DFT results

gaseous Ta(NtBu)H2⁻, triplet, anion of: (tert-butylimido)dihydridotantalum / ωB97X-D3(BJ) (remark: a ground state's spin is unsure) / ZPE correction: 3.667 eV
In-Ga-Zn oxide (amorphous, 10:1:1 metal atomic ratio), O atom (neighbours Zn at 1.99 Å (which has 5 O), In at 2.00 Å (5 O), In at 2.05 Å (5 O)), pristine, quenched model 2, 1 eV broadening, energies calibrated against the measured ZnO peak / LAK with a full core hole on r2SCAN geometries (remark: such values missed their lab check; a learned potential made the glass) / O K-edge XANES peak energy (peak 5 of 5): 545.0 eV
dissociative electron attachment to gas-phase CoH(CO)4 yielding Co(CO)4⁻ + H / ωB97M-V//ωB97X-D3(BJ) (remark: not checked against measurements; far from the other functionals; the double hybrid and the other functionals disagree) / Eth (thermochemical, 0 K): 0.23 eV
Co(acac)2 adsorbed on Co/Si-terminated CoSi(100), acac: acetylacetonate / r2SCAN+rVV10//rev-vdW-DF2 (remark: the same calculation in rev-vdW-DF2 missed its lab check on binding energies; may be bound too weakly, as this method favours another spin; the slab's lower magnetic state isn't used) / harmonic free energy of adsorption at 10 Pa and 200 °C: -1.27 eV / harmonic free energy of adsorption at 10 Pa and 300 °C: -0.95 eV / harmonic free energy of adsorption at 10 Pa and 400 °C: -0.64 eV